Calculated properties

ordered W0.5Mo0.5S1.5Te0.5 (space group P3m1, no. 156), neutral S vacancy (VS) (site 6 of 6), 48-atom supercell, elemental reference states / PBE+D3(BJ) / ΔE_f: 3.53 eV
t-Te, neutral lattice vacancy (VTe), 27-atom supercell, elemental reference states / PET-OMAD-S (machine-learned potential) (remark: doubtful: it includes the strain energy of another functional's geometry) / ΔE_f: 0.74 eV [experimental value: Te (P3121): vacancy formation energy 0.8 eV (single crystal, approximate, from quenched-in acceptor concentration attributed to vacancies, quenching)]
MnZn (space group Pm-3m, no. 221), neutral Mn vacancy (VMn), 32-atom host supercell, Mn-rich regime / PET-OMat-S (machine-learned potential) / ΔE_f: 0.37 eV
PdSeS (space group Pca2_1, no. 29), neutral S vacancy (VS), 24-atom supercell, elemental reference states / r²SCAN+rVV10 / ΔE_f: 2.07 eV
Pd5CdSe (space group P4/mmm), neutral Pd vacancy (12-fold site), 28-atom cell, from the pure elements / PET-OMat-S (machine-learned potential) / ΔE_f: 1.13 eV
CaPbMo2O8 (space group I-4, no. 82), neutral antisite Ca on the Mo sublattice (CaMo) (site 2 of 2), 24-atom supercell, elemental reference states / r²SCAN+rVV10 (remark: doubtful: it includes the strain energy of another functional's geometry) / ΔE_f: 4.55 eV
ordered Hg0.5Zn0.5S (space group P3m1, no. 156), neutral antisite Hg on the Zn sublattice (HgZn), 36-atom supercell, elemental reference states / r2SCAN / ΔE_f: 1.47 eV
ordered In0.5Al0.5P0.5As0.5 (space group R3m, no. 160), neutral As vacancy (VAs) (next to 3 Al and 1 In), 32-atom supercell, elemental reference states / r2SCAN / ΔE_f: 4.03 eV